First-principles data

Within r²SCAN+U+rVV10, Cs2WBr4Cl2 [#12] is found to have a sizes of spin moments (with spin-orbit coupling, W) of 1.23 μB. Within r2SCAN, TiV6W5 [#71] is found to have a sizes of spin moments (with spin-orbit coupling, Ti) of 0.31 μB and a net spin moment (with spin-orbit coupling) of 1.04 μB per formula unit. Within r²SCAN+U, MnInTeO6 [Pc] is found to have a sizes of spin moments (with spin-orbit coupling, Mn) of 3.37 μB. CdCl2-type NiI2 [R-3m] was studied in r²SCAN+U+rVV10, where its sizes of spin moments (with spin-orbit coupling, Ni) equals 1.51 μB and its sizes of spin moments (with spin-orbit coupling, I) equals 0.15 μB. Within r2SCAN, Cs2AuF6 [#12] is found to have a sizes of spin moments (with spin-orbit coupling, Au) of 0.39 μB. Within r²SCAN+rVV10, Ag2MnAlTe4 [I-4] is found to have a sizes of spin moments (with spin-orbit coupling, Mn) of 4.18 μB and a net spin moment (with spin-orbit coupling) of 4.06 μB per formula unit. Within r2SCAN, Li2Cu2IrO6 [#12] is found to have a sizes of spin moments (with spin-orbit coupling, Cu) of 0.60 μB and a sizes of spin moments (with spin-orbit coupling, Ir) of 0.91 μB. Li3Cr2UTe6 [C2/m] was studied in r²SCAN+rVV10, where its sizes of spin moments (with spin-orbit coupling, Cr) equals 3.42 μB, its sizes of spin moments (with spin-orbit coupling, U) equals 2.31 μB and its net spin moment (with spin-orbit coupling) equals 8.92 μB per formula unit.